PBEsol+D3 gives substitutional P on the C site (3-fold site) in orthorhombic ordered Na₀.₂₅Li₀.₇₅C in Pmm2 (1 out of 16) a cell spin magnetic moment of 1 Bohr magnetons and a highest spin moment of any atom of 0.152 Bohr magnetons. DFT (PBEsol) predicts that the (11-20) surface of GeBiTe2 in R-3m (8.3 Å film) has an average nearest-neighbor distance of 2.823 Å, a slab thickness d between the centres of the outermost atoms of 6.383 Å and a minimum distance between any two atoms of 2.722 Å. DFT-LDA gives orthorhombic chromium tetraboride in Immm a density of states N(E) averaged over approximately EF ± 0.2 eV of 0.104 states/eV per atom. PET-MAD-S 1.6 (machine-learned potential) predicts that a (110) slab of orthorhombic yttrium aluminum silicide (YAlSi) in Cmcm (11.1 Å thick) has a surface energy of 1.5 J/m^2.